Simulation summary

* amorphous Si-O-C network in which 9% of the atoms are C and none are H (model stoichiometry Si42C10O64), one Xe atom, bottleneck of one cell, ring = 12 Si + 1 C + 11 O, d(bottleneck center–nearest atom) = 2.75 Å in the unperturbed host, guest–host d_min = 2.95 Å for Xe···O: r2SCAN+rVV10 (remark: not checked against measurements; the glass is a bond-switching model; the top is approximate, as no saddle converged) gas permeation barrier, taken as the maximum insertion energy along the easiest path through the glass with respect to the free gas 0.33 eV, percolation barrier for diffusion through the glass, measured from the deepest site 0.72 eV, zero-point vibrational energy correction to the permeation barrier height 0.01 eV
* a-SiC:H with 42 at.% H (modeled as Si40C44H60), one triplet O2 molecule, at the bottleneck of one cell, in a ring of 9 Si and 9 C atoms, centered 1.55 Å from the nearest atom of the unperturbed glass, shortest contact O–H 1.79 Å: r2SCAN on r2SCAN+rVV10 geometries (remark: not checked against measurements; the glass is a bond-switching model; the search can miss sites where the gas takes an electron or reacts) gas permeation barrier, taken as the maximum insertion energy along the easiest path through the glass with respect to the free gas 1.78 eV, percolation barrier for diffusion through the glass, measured from the deepest site 1.89 eV
* SiBCN glass (H atomic fraction 8%, model stoichiometry Si28B24N54C8H10), one H2 molecule, at one cell's bottleneck, in a ring of 3 Si, 4 B, 1 C and 6 N atoms, centred 1.54 Å from the nearest atom of the undisturbed glass, closest contact H to H 1.79 Å: r2SCAN+rVV10 (remark: not checked against measurements; the glass is a bond-switching model; for the intact gas, which may also react with the glass) gas permeation barrier, taken as the maximum insertion energy along the easiest path through the glass with respect to the free gas 0.60 eV, percolation barrier for diffusion through the glass, measured from the deepest site 0.77 eV, zero-point vibrational energy correction to the permeation barrier height 0.15 eV
* organosilicate glass (SiCOH) with CH2 as a quarter of its bridges (modelled as Si32C16O48H32), one He atom: r2SCAN on r2SCAN+rVV10 geometries (remark: not checked against measurements; the glass is a bond-switching model) median activation energy of permeability for 5 model cells (peak of the lowest-barrier path across the glass, gas-phase reference) 0.24 eV, median of ETS − E_min for diffusion over 5 cells (TS: highest point of the easiest path through the glass, min: lowest-energy site) 0.24 eV